TiNb2B4 in Immm / DFT (r2SCAN) / theoretical bandgap energy 0.00 eV
Ta2ZrHfO9 in Pm / hybrid DFT (HSE06) / magnetic moment 0.00 μB/atom
Al3Ge2Sb3 in R3m / DFT (r2SCAN) / cell volume per atom 27.9 Å^3/atom
CaGeO3 perovskite in Pnma, (210) surface / DFT (r2SCAN) / γ_surf 1.28 J/m^2
CdHgAs2P2 in P4_1, temperature: 600, bands: hse06, carriers: electrons, doping: 19 / AMSET without the carriers' screening of phonons (r2SCAN's bands fitted to HSE06's, with spin-orbit coupling) / n-type carrier mobility at 600 K computed with AMSET 198 cm²/Vs / AMSET electron mobility along the second-best axis at 600 K 184 cm²/Vs / polar optical phonon (POP) fraction of intrinsic electron scattering at 600 K 95 % / intrinsic electron–polar-phonon scattering rate at 600 K 46.7 per ps / μe (n = 10¹⁹ cm⁻³, 600 K, AMSET) 145 cm²/Vs / electron conductivity σn at 600 K (10¹⁹ electrons/cm³, AMSET) 232 S/cm
AgCu3O2 in R-3m, temperature: 900, bands: hse06, carriers: electrons, doping: 19 / AMSET without the carriers' screening of phonons (r2SCAN's bands fitted to HSE06's, with spin-orbit coupling) / polar optical phonon (POP) fraction of intrinsic electron scattering at 900 K 81 % / intrinsic electron–polar-phonon scattering rate at 900 K 156.5 per ps / thermoelectric power from AMSET for 10¹⁹ electrons/cm³ at 900 K -480 μV/K
Nb4TiSr3O15 in Pc / hybrid DFT (HSE06) / theoretical smallest direct band-gap energy Eg,dir 4.10 eV / theoretical Eg^SOC 3.61 eV
Ti2O2N in Pmmn / DFT (r2SCAN) / cell volume per atom 10.5 Å^3/atom
ZnBe4Se5 in R3m, temperature: 300, grain: 20 / Boltzmann equation in r2SCAN / mean κ_lat at room temperature obtained by solving the phonon Boltzmann equation with r2SCAN force constants 25.30 W m⁻¹ K⁻¹ / lowest directional κL at room temperature (r2SCAN, phonon BTE) 12.89 W m⁻¹ K⁻¹ / highest-to-lowest directional ratio of lattice thermal conductivity κl at room temperature obtained by solving the BTE with r2SCAN force constants 2.45 / mean ratio of phonon line width to phonon frequency at room temperature (DFT-BTE, r2SCAN) 0.49 % / wave-like tunneling fraction of the lattice thermal conductivity at room temperature from the Boltzmann transport equation with r2SCAN 1.32 % / isotropically averaged lattice contribution to the thermal conductivity for a crystallite size of 20 nm at room temperature (DFT, r2SCAN) 6 W m⁻¹ K⁻¹
Zn2Pd5Sm in I4/mmm / phonons alone in r2SCAN, at 300 K / electron MFP at room temperature from r²SCAN 14.6 nm
CuAgO3 in Cc / DFT (r2SCAN) / enthalpy of formation -0.29 eV per atom
Hg2SiTe4 in I-4 / r2SCAN+rVV10 / enthalpy of formation -0.15 eV per atom
Bi3NaS4 in C2/m / r2SCAN+rVV10 / unscreened plasma frequency along a 2.71 eV / plasma frequency ωp along b 5.66 eV / Drude plasma frequency for E ∥ c 3.16 eV / highest Drude plasma frequency along any direction 5.66 eV
TaNiGe in Pnma / DFT (r2SCAN) / magnetic moment 0.00 μB/atom
Sn2ZrO6(101) in P4_2/mnm / DFT (r2SCAN) / γ_surf 1.54 J/m^2
Rb2Sn4TeCl8 in I4/m / HSEsol (remark: without LO-TO splitting) / ω_max(Γ) 271 cm-1
TiCu4Se4 in P-43m, temperature: 300 / Boltzmann equation in r2SCAN / mean κ_lat at room temperature obtained by solving the phonon Boltzmann equation with r2SCAN force constants 3.30 W m⁻¹ K⁻¹ / lowest directional κL at room temperature (r2SCAN, phonon BTE) 3.30 W m⁻¹ K⁻¹ / highest-to-lowest directional ratio of lattice thermal conductivity κl at room temperature obtained by solving the BTE with r2SCAN force constants 1.00 / mean ratio of phonon line width to phonon frequency at room temperature (DFT-BTE, r2SCAN) 3.17 % / wave-like tunneling fraction of the lattice thermal conductivity at room temperature from the Boltzmann transport equation with r2SCAN 3.17 %
Zn17Cd3O20 in Pmm2 / hybrid DFT (HSE06) / cell volume per atom 12.5 Å^3/atom
Al4Pt2Li in R-3m / DFT (PBEsol) / mass per unit volume 7.89 g/cm3 / D(EF) 0.32 per eV per atom
Hf3MgN4 in P6_3/mmc, wavelength: 633, thickness: 10 / DFT (r2SCAN) / minimum principal-axis plasma energy ħω_p,min 1.63 eV / middle principal plasma frequency normalised by the highest 1 / reflectance R at λ = 633 nm 59 % / plasmonic quality factor −ε1/ε2 at 633 nm 0.00 / CIELAB L* 82 / a* (CIE 1976 L*a*b*) -3
MgB4 in Pnma / PBEsol, with the gap widened to HSE06's / ε∞ (scissor-corrected to the HSE06 gap) 10.8 / ε_static (Eg widened to the HSE06 value) 21.6
Ti5Sb3 in P63/mcm / DFT (r2SCAN) / enthalpy of formation -0.54 eV per atom
CaTl2S2 in R-3m / HSE06 with spin-orbit coupling where it matters, averaged at 300 K, over all directions / average hole effective mass (HSE06) 0.34 mₑ
AlBe16Pd4Li3 in R3m / DFT (r2SCAN) / B0 125 GPa
Cu3LiK6Si2As6(01-12) in R32 / r2SCAN+rVV10 / γ_surf 0.57 J/m^2
Ga2AuLiTe4 in I-4 / r2SCAN+rVV10 / enthalpy of formation -0.47 eV per atom
Ba3GeO in P63/m / HSEsol, of the electrons alone, at long wavelengths / index of refraction (n) 3.442 / optical birefringence 0.502
PtOsRe8 in P-3m1 / DFT (r2SCAN) / magnetic moment 0.00 μB/atom
AlYC in Cmcm / DFT (r2SCAN) / 300 K resistivity of 8-nm-wide square nanowires from r2SCAN, corrected for spin-orbit interaction where applicable 41.1 μΩ-cm / Drude transport lifetime τtr at room temperature 28.8 fs / phonon-limited resistivity at 77 K from the Ziman formula (r2SCAN, including any spin-orbit correction) 1.87 μΩ-cm / r2SCAN plasma frequency 2.77 eV / temperature coefficient of the phonon-limited resistivity at room temperature (r2SCAN, with any spin-orbit correction) 0.459 % per K / resistivity anisotropy ρ_max/ρ_min (r2SCAN, with any spin-orbit correction) 2.29
NaDyF4 in P3 / DFT (r2SCAN) / shear elastic modulus 47 GPa / Young's modulus (Y) 120 GPa
Mo2NbC2(130) in Cmcm / DFT (PBEsol) / workfunction 4.11 eV
Ta2Nb4InSb in Pmmm / DFT (r2SCAN) / magnetic moment 0.00 μB/atom